Computed values

Within AM05, Y2Ni2Sn [Immm] is found to have an enthalpy of formation of -0.60 eV atom⁻¹.
magnesium copper arsenide (Mg$_2$Cu$_3$As) [#166] was studied in RPA@r2SCAN, where its enthalpy of formation equals -0.16 eV atom⁻¹.
Li$_2$MoOF$_5$ [#8] was studied in DFT (PBEsol), where its enthalpy of formation equals -2.66 eV atom⁻¹.
Within MACE-MPA-0 (machine-learned potential), the Ca-Zr-Ir compound CaZrIr$_2$ [#123] is found to have an enthalpy of formation of -0.63 eV atom⁻¹.
Within DFT-LDA, the Nb-Mn compound NbMn [#221] is found to have an enthalpy of formation of -0.14 eV atom⁻¹.
Ti$_2$VC$_2$Si [#156] was studied in HSE06 hybrid DFT, where its enthalpy of formation equals -0.86 eV atom⁻¹.
Nb$_3$SeO$_8$ [#12] was studied in r2SCAN+D3(BJ), where its enthalpy of formation equals -1.93 eV atom⁻¹.
the Nb-Ir-Ti-Al compound NbIrTiAl [#216] was studied in MACE-MPA-0 (machine-learned potential) (remark: not the ground state), where its enthalpy of formation equals -0.47 eV atom⁻¹.
Within DFT (PBEsol), HfScB4 [P6/mmm] is found to have an enthalpy of formation of -1.00 eV atom⁻¹.
TiSi$_2$O$_6$ [#162] was studied in TM, where its enthalpy of formation equals -2.90 eV atom⁻¹.
Within DFT-LDA, mercury tin bismuth arsenide (HgSnBiAs) [#24] is found to have an enthalpy of formation of 0.09 eV atom⁻¹.
lanthanum gold zinc germanide (LaAu$_2$ZnGe) [#119] was studied in r2SCAN+SOC, where its enthalpy of formation equals -0.65 eV atom⁻¹.
ZnBe$_4$S$_2$Se$_3$ [#44] was studied in r2SCAN+D4 (remark: doubtful: it includes the strain energy of another functional's geometry), where its enthalpy of formation equals -1.03 eV atom⁻¹.
Zn$_4$AlGa$_3$P$_4$O$_4$ [#1] was studied in MACE-MPA-0 (machine-learned potential), where its enthalpy of formation equals -0.99 eV atom⁻¹.
the Sc-La-Al compound ScLa$_2$Al$_2$ [#65] was studied in r2SCAN+SOC (remark: doubtful: it includes the strain energy of another functional's geometry), where its enthalpy of formation equals -0.24 eV atom⁻¹.
Within BEEF-vdW, ordered InP$_{0.5}$Sb$_{0.5}$ [#156] is found to have an enthalpy of formation of -0.10 eV atom⁻¹.